Simulation summary

rev-vdW-DF2 predicts that Pt$_{5}$Al$_{3}$ [Pbam] has a density of states within about 0.4 eV of the Fermi energy of 0.289 states/eV per atom.
TASK gives MnRu$_{2}$Li [R-3m] a density of states within about 0.4 eV of the Fermi energy of 0.941 states/eV per atom and a highest spin moment of any atom of 3.025 μ_B.
TM gives CuPtCo$_{2}$O$_{4}$ [P2/c] (at 4 gigapascals) a density of states within about 0.4 eV of the Fermi energy of 0.305 states/eV per atom.
TASK predicts that Ti$_{4}$S$_{5}$Se$_{2}$Te [P3m1] (fixed Mo$_{4}$S$_{5}$Se$_{2}$Te cell) has a density of states within about 0.4 eV of the Fermi energy of 0.393 states/eV per atom, a spin polarization near the Fermi level of 28.27 % and a highest spin moment of any atom of 0.710 μ_B.